First-principles data

clean (110) surface of molybdenum, reaction [C4H9S]* + InCp → C5H5* + [C4H9S]In (InCp = (cyclopentadienyl)indium) at a full inhibitor layer of butanethiol (bound by BuSH → C4H9S* + ½ H2; 5.9 per nm²), less one molecule per cell,, slab cell with a surface area of 1.54 nm² by rev-vdW-DF2//r2SCAN+rVV10 (remark: not checked against measurements; from a constrained structure, not a true saddle) -> TS energy relative to separated reactants 0.28 eV, Ea from the adsorbed state 0.60 eV
wurtzite CoO(0001) with 5.7 bridging OH per nm² (a model of cobalt's native oxide), reaction O-H* + Hf(NMe2)4 → O-Hf(NMe2)3* + HNMe2 (Hf(NMe2)4 = tetrakis(dimethylamido)hafnium) at a full inhibitor layer of ethanol (bound by EtOH + OH* → C2H5O* + H2O; 5.7 per nm²), less one molecule per cell,, 1.40 nm² cell by optB88-vdW//r2SCAN+rVV10 (remark: not checked against measurements; this method nearly closes the oxide's gap) -> TS energy relative to separated reactants 0.81 eV, Ea from the adsorbed state 1.67 eV, ΔE_rxn (separated reactants → adsorbed products) -0.18 eV, net reaction energy with reactants and products at infinite separation -0.14 eV
clean (0001) surface of ruthenium, reaction Ru(tmm)(CO)3 → Ru(tmm)(CO)2* + CO* (Ru(tmm)(CO)3 = tricarbonyl(trimethylenemethane)ruthenium) at a full inhibitor layer of butylsilane (bound by SiH3(nBu) → SiC4H10* + H2; 6.3 per nm²), slab cell with a surface area of 1.57 nm² by rev-vdW-DF2//r2SCAN+rVV10 (remark: not checked against measurements; from a constrained structure, not a true saddle; other bonds change too; the inhibitors move aside, over an unknown barrier; the reference layer relaxed to a lower form) -> TS energy relative to separated reactants 6.79 eV, Ea from the adsorbed state 7.10 eV, ΔE‡ shift of the TS level by the inhibitor (inhibited − uninhibited, best site on each) 10.13 eV
amorphous HfO2 with 6.7 OH per nm², reaction O-H* + Hf(MeCp)2Me2 → O-Hf(MeCp)2Me* + CH4 (Hf(MeCp)2Me2 = dimethylbis(methylcyclopentadienyl)hafnium) at a full inhibitor layer of acetylacetone (enol) (bound by Hacac + OH* → C5H7O2* + H2O; 3.3 per nm²), less one molecule per cell,, 1.19 nm² cell by rev-vdW-DF2//r2SCAN+rVV10 (remark: not checked against measurements; a surface atom is drawn up, over an unknown barrier; an unconfirmed saddle; one patch of a glass that a learned potential made) -> TS energy relative to separated reactants 1.14 eV, Ea from the adsorbed state 1.78 eV, ΔE‡ shift of the TS level by the inhibitor (inhibited − uninhibited, best site on each) 1.43 eV
clean (110) surface of tungsten, reaction MoCl5 → MoCl4* + Cl* at a full inhibitor layer of octylphosphonic acid (bound by OctPO3H2 → PC8H18O3* + ½ H2; 5.4 per nm²), slab cell with a surface area of 1.48 nm² by rev-vdW-DF2//r2SCAN+rVV10 (remark: not checked against measurements; an inhibitor lifts off the surface, over an unknown barrier; from a constrained structure, not a true saddle; includes a rearrangement of the surface; the inhibitors move aside, over an unknown barrier; the top may be a constrained point on the way into the layer) -> TS energy relative to separated reactants 0.54 eV, ΔE‡ shift of the TS level by the inhibitor (inhibited − uninhibited, best site on each) 6.68 eV
native-oxide model for ruthenium consisting of a disordered RuO2 layer on Ru(0001) with 3.8 OH per square nanometre, reaction Ti(NMe2)4 → Ti(NMe2)3* + NMe2* (Ti(NMe2)4 = tetrakis(dimethylamido)titanium), slab cell with a surface area of 1.57 nm² by optB88-vdW//r2SCAN+rVV10 (remark: r2SCAN+rVV10 missed its lab check on barriers; its electronic state is in doubt; one patch of a glass that a learned potential made; other bonds change too) -> TS energy relative to separated reactants -1.50 eV
clean (100) surface of copper, reaction [C6H5N]H* + Hf(NMe2)4 → [C6H5N]Hf(NMe2)3* + HNMe2 (Hf(NMe2)4 = tetrakis(dimethylamido)hafnium) at a full inhibitor layer of aniline (bound by aniline → C6H6N* + ½ H2; 3.9 per nm²), less one molecule per cell,, slab cell with a surface area of 1.01 nm² by rev-vdW-DF2//r2SCAN+rVV10 (remark: not checked against measurements) -> TS energy relative to separated reactants 0.39 eV, Ea from the adsorbed state 1.32 eV, ΔE_rxn (separated reactants → adsorbed products) -0.42 eV, net reaction energy with reactants and products at infinite separation 0.28 eV
bare TiN(100), reaction MoO2Cl2 → MoO2Cl* + Cl* at a full inhibitor layer of hexafluoroacetylacetone (enol) (bound by Hhfac → C5HO2F6* + ½ H2; 2.8 per nm²), less one molecule per cell,, 1.78 nm² cell by r2SCAN+rVV10 (remark: not checked against measurements; its electronic state is in doubt) -> TS energy relative to separated reactants -2.35 eV, Ea from the adsorbed state 0.62 eV, ΔE‡ shift of the TS level by the inhibitor (inhibited − uninhibited, best site on each) 1.60 eV, ΔE_rxn (separated reactants → adsorbed products) -2.51 eV
amorphous SiO2 with 4.1 OH per 100 Å² of surface, reaction Mo(MeCp)(CO)2(NO) → Mo(MeCp)(CO)(NO)* + CO (Mo(MeCp)(CO)2(NO) = dicarbonyl(methylcyclopentadienyl)(nitrosyl)molybdenum) at a full inhibitor layer of acetic acid (bound by AcOH + OH* → C2H3O2* + H2O; 3.4 per nm²), less one molecule per cell,, slab cell with a surface area of 1.45 nm² by r2SCAN+rVV10 (remark: not checked against measurements; an unconfirmed saddle; one patch of a glass that a learned potential made; the slab has a lower form) -> TS energy relative to separated reactants 1.11 eV, Ea from the adsorbed state 1.89 eV, ΔE‡ shift of the TS level by the inhibitor (inhibited − uninhibited, best site on each) 0.31 eV
amorphous Al2O3 with 7.2 OH per 100 Å² of surface, reaction SiH3Cl → SiH3* + Cl* (with one of the surface's OH pulled off it and onto the Si in the product's settled form, so that the unit has no bond to the surface), slab cell with a surface area of 1.11 nm² by HSE06-D3(BJ)//r2SCAN+rVV10 (remark: r2SCAN+rVV10 missed its lab check on barriers; a lower path may exist; one patch of a glass that a learned potential made; the slab has a lower form) -> TS energy relative to separated reactants 0.12 eV
hydroxylated wurtzite ZnO(0001), with 5.6 bridging OH per nm², reaction [C6H6N]* + HfCl4 → Cl* + [C6H6N]HfCl3 at a full inhibitor layer of aniline (bound by aniline + OH* → C6H6N* + H2O; 4.9 per nm²), less one molecule per cell,, 1.44 nm² cell by r2SCAN+rVV10 (remark: not checked against measurements; from a constrained structure, not a true saddle; the constraint may raise the top; the polar slab has an unscreened field) -> TS energy relative to separated reactants 0.47 eV, Ea from the adsorbed state 1.03 eV
bare cubic TaN(100), distorted, reaction MoO2Cl2 → MoO2Cl* + Cl* at a full inhibitor layer of aniline (bound by aniline → C6H6N* + ½ H2; 3.9 per nm²), less one molecule per cell,, 1.54 nm² cell by optB88-vdW//r2SCAN+rVV10 (remark: not checked against measurements; from a constrained structure, not a true saddle; its electronic state is in doubt; the ideal slab's distortion is peculiar to this cell) -> TS energy relative to separated reactants -4.76 eV, Ea from the adsorbed state 0.66 eV, ΔE‡ shift of the TS level by the inhibitor (inhibited − uninhibited, best site on each) 0.31 eV